Calculated properties

IrTe₆Br₃ (No. 167)
functional: r2SCAN+D4
formation enthalpy: -0.32 eV per atom